Pd5In2Ge(100) (Pbam), 8.4 Å thick by DFT (PBEsol) → work function 4.56 eV